First-principles data

Within DFT (LDA), the neutral Sn vacancy (VSn) (site 2 of 2) in Ag3Cu3Sn2 (Pmm2) (-0.75% biaxial strain in the (100) plane of the ordered structure, 32-atom supercell, referenced to the pure elements) is found to have a defect formation energy of 1.52 eV.
The (110) surface of AlScGaN3 (I4mm) (4.3 Å film) was studied in vdW-DF (remark: doubtful: it includes the strain energy of another functional's geometry), where its surface formation energy equals 0.92 J m-2.
The (001) surface of TiGe2O6 (C2/c) (10.5 Å film) was studied in DFT-PBEsol, where its surface formation energy equals 1.17 J m-2.
The neutral In vacancy (VIn) (site 1 of 5) in AlIn5N6 (P3m1) (36-atom cell, chemical potentials of the pure elements) was studied in DFT-PBE (remark: doubtful), where its defect formation energy equals 6.00 eV.
ordered W0.25Mo0.75N (P-3m1) was studied in DFT-PBE, where its N(E) within ~0.4 eV of EF equals 0.382 states/eV per atom.
PtSSe7Sn3 (Cm) was studied in WC (remark: doubtful: it includes the strain energy of another functional's geometry), where its enthalpy of mixing ΔH_mix from the R-3m end members Sn3PtS8 and Sn3PtSe8 equals 2.194 meV/atom.
Within DFT-PBEsol, N on the O site (NO) (next to 1 W) in K2O6TiW (Amm2) (1-in-18 replacement) (remark: doubtful) is found to have a N(E) within ~0.4 eV of EF of 0.149 states/eV per atom.
Within DFT (LDA), C11b tungsten silicide is found to have a N(E) within ~0.4 eV of EF of 0.138 states/eV per atom.
Within DFT-PBEsol, CoF4Na(010) (Cmmm) (t_film = 7.1 Å) is found to have a surface formation energy of 0.15 J m-2.
Within DFT-PBE, O8RuTaZr2 (Imm2) is found to have a highest spin magnetic moment among all atomic sites of 0.775 μ_B.
Within PET-OMat-S (machine-learned potential), L21 Cu2InSc(110) (t_film = 6.8 Å) is found to have a surface formation energy of 1.26 J m-2.
Within DFT-PBE, HfN2Ta (P-6m2) is found to have a N(E) within ~0.4 eV of EF of 0.339 states/eV per atom, a Voigt–Reuss–Hill shear modulus of 174.5 GPa, a Hill-averaged Young's modulus of 436.9 GPa, an elastic stiffness c11 of 563.5 GPa, an elastic stiffness c12 of 171.6 GPa and an elastic stiffness c13 of 147.4 GPa.
Si3Ge3N8 (C2) was studied in DFT-PBEsol, where its electron effective mass equals 0.37 m_e.
Within PET-MAD-S 1.6 (machine-learned potential), a neutral S-on-Pt antisite defect (SPt) in platinous sulfide (P42/mmc) (-0.75% biaxial (001) strain, 32-atom supercell, S-rich conditions) is found to have a defect formation energy of 0.55 eV.
Ca2SnO4 (Pbam) was studied in DFT-r2SCAN, where its calculated band gap equals 3.44 eV. Experimentally, it has a band gap of 5.05 eV.
Within PBE+D3(BJ), ordered SnSe0.5S1.5 (P-3m1) is found to have a hole effective mass mh* harmonically averaged over directions of 0.765 m_e.
A neutral Ge-on-Si antisite defect (GeSi) (site 3 of 4) in CGe3Si4 (R3m) (32 atoms/cell) was studied in DFT-r2SCAN, where its N(E) within ~0.4 eV of EF equals 0.074 states/eV per atom.
B1 magnesium telluride(110) (t_film = 8.4 Å) was studied in PBEsol+D3(BJ), where its ionization potential equals 4.88 eV.
The (0001) surface of omega-Zr (P6/mmm) (8.3 Å film) was studied in PBEsol+SOC, where its calculated band gap equals 0.00 eV. In the lab, bulk Zr (ω, P6/mmm) shows a band gap of 0 eV (a metal, no gap).
Se on the I site (SeI) in tetragonal scheelite IKO4 (1-in-4 replacement) was studied in DFT (LDA), where its total magnetization of the cell equals 1 μ_B and its highest spin magnetic moment among all atomic sites equals 0.197 μ_B.
The (100) surface of Ta3B2 (P4/mbm) (9.3 Å film) was studied in DFT-r2SCAN (remark: doubtful: it includes the strain energy of another functional's geometry), where its surface formation energy equals 3.48 J m-2.
Within PBE0, C2PbSi (P-4m2) is found to have a calculated largest energy gap near the Fermi level of 2.547 eV and a calculated E_LUMO − E_HOMO of 2.547 eV.
Within DFT-PBE, a Zn substitutional on B in hexagonal magnesium boron nitride (1 in 8) is found to have a cell parameter a of 3.563 Å, a c lattice constant of 16.36 Å, an average distance from the dopant site to its 2 nearest neighbors of 1.793 Å and an atomic volume change ΔΩ/Ω0 of 1.324 %.
Within DFT-PBE, a neutral Ga-on-Co antisite in YCoGa5 (P4/mmm) (28-atom cell) is found to have a mean radial shift ⟨Δr⟩ of the defect's first neighbours (negative if inward) of 0.120 Å and a maximum displacement of a host atom from its unrelaxed position of 0.121 Å.